pristine (0001) facet of α-phase Al2O3, surface Al atom (bonded to 3 O, and to N of the adsorbate; 0.3 Å above the adsorbate-free surface's top heavy atom) beside reacted SiH3(NEt2) (split into C4H12NSi (on Al and O) and H (on Al)), surface coverage 0.73 nm⁻²
functional: r²SCAN ΔSCF on r²SCAN+rVV10 geometries
remark: its lab check passed, but had no case like this; other products may be lower
Al 2p3/2 relative binding energy (substrate line set to zero): -0.55 eV
Al 2p3/2 initial-state shift vs. the substrate line: -0.76 eV
final-state term of ΔE_B(Al 2p3/2) relative to the substrate peak: 0.21 eV